Simulation summary

Task: estimate the r2SCAN on HSE06 geometries result for a Si monovacancy in β-silicon nitride (charge -3, spin 1/2, about Cs symmetry, nucleus: N with 2 Si at 1.66 Å, 2.64 Å from the atom with the most spin).
Answer: ¹⁴N nuclear quadrupole coupling constant -1.75 MHz and spin density integrated over the atom's Voronoi cell 0.148 electrons